* Li4NI (R-3m): PET-MAD-S 1.6 (machine-learned potential) softest optical mode frequency at q = 0 (negative if unstable) 108.1 cm⁻¹
* BiCaMg (I4/mmm): PET-OMAD-S (machine-learned potential) softest optical mode frequency at q = 0 (negative if unstable) 53.39 cm⁻¹
* Mg2Mn2S3Se (R3m): HSE (remark: not the ground state) softest optical mode frequency at q = 0 (negative if unstable) 42.41 cm⁻¹
* Pt2NiCuAl2 (R3m): r²SCAN softest optical mode frequency at q = 0 (negative if unstable) 66.69 cm⁻¹
* F$_6$TiZn (Fm$\bar{3}$m), biaxially strained by +3% in the (001) plane: GGA-PBEsol softest optical mode frequency at q = 0 (negative if unstable) 45.81 cm⁻¹, mean electronic dielectric constant ε$_∞$ 2.479, long-wavelength refractive index n$_∞$ averaged over polarisation directions 1.575, signed birefringence (n$_ε$ − n$_ω$) -0.007
* Al$_2$As$_4$Ga$_3$Sb (R3m), in the Ga$_3$Al$_2$P$_4$Sb lattice: GGA-PBEsol softest optical mode frequency at q = 0 (negative if unstable) 30.24 cm⁻¹
* BLiSe$_2$ (I$\bar{4}$2d), at 3 GPa: r²SCAN softest optical mode frequency at q = 0 (negative if unstable) 95.25 cm⁻¹, mean electronic dielectric constant ε$_∞$ 5.863, long-wavelength refractive index n$_∞$ averaged over polarisation directions 2.421, signed birefringence (n$_ε$ − n$_ω$) 0.004
* Ag$_3$Ga (Pm$\bar{3}$m): PET-OMat-S (machine-learned potential) softest optical mode frequency at q = 0 (negative if unstable) 81.26 cm⁻¹
* Fe$_2$GaGe (Fm$\bar{3}$m): PET-OMat-S (machine-learned potential) softest optical mode frequency at q = 0 (negative if unstable) 185.2 cm⁻¹
* Zr4WCr (P4/mmm): r²SCAN softest optical mode frequency at q = 0 (negative if unstable) 56.05 cm⁻¹
* YVIr2Al (I-4m2): HSE softest optical mode frequency at q = 0 (negative if unstable) 113.9 cm⁻¹
* Cu$_2$Ni$_5$Pd (I4/mmm): GGA-PBEsol softest optical mode frequency at q = 0 (negative if unstable) 99.93 cm⁻¹
* Al$_3$AsInN$_3$ (Pm): HSE softest optical mode frequency at q = 0 (negative if unstable) 83.50 cm⁻¹
* SiSn (P63mc), -1% biaxial strain in the (0001) plane: r²SCAN softest optical mode frequency at q = 0 (negative if unstable) 37.35 cm⁻¹
* ordered Cd$_{0.6}$Zn$_{0.4}$Te (R3m): GGA-PBEsol softest optical mode frequency at q = 0 (negative if unstable) 22.29 cm⁻¹
* L12 Pd$_3$Ti: HISS softest optical mode frequency at q = 0 (negative if unstable) 124.6 cm⁻¹